Simulation summary

Q: What does rev-vdW-DF2 give for Rh(C2H4)2Cp adsorbed on Rh(100) (remark: this method missed its lab check on binding energies; an adsorbate's ring lies on the surface, and has nearly left its metal; some starts fell apart, so it may be short-lived)?
A: The harmonic free energy of adsorption at 10 Pa (200 °C) is -2.14 eV, the harmonic free energy of adsorption at 10 Pa (300 °C) is -1.85 eV and the harmonic free energy of adsorption at 10 Pa (400 °C) is -1.57 eV.

Q: What does optB88-vdW//rev-vdW-DF2 give for Al(C$_{2}$H$_{5}$)$_{2}$(C5H7O2) on the Al-terminated Ni$_{2}$Al$_{3}$(10-11) surface (acac: acetylacetonate) (remark: the same calculation in rev-vdW-DF2 missed its lab check on binding energies)?
A: The harmonic free energy of adsorption at 10 Pa (200 °C) is -1.35 eV, the harmonic free energy of adsorption at 10 Pa (300 °C) is -1.02 eV and the harmonic free energy of adsorption at 10 Pa (400 °C) is -0.69 eV.